First-principles data

Q: What does r²SCAN give for trigonal ReVP2 [P-3m1, #164]?
A: The volume is 13.5 Å³/atom.